According to r²SCAN, the (131) surface of Sc2Zn (space group Cmcm) has a γ$_{surf}$ of 1.38 J m⁻².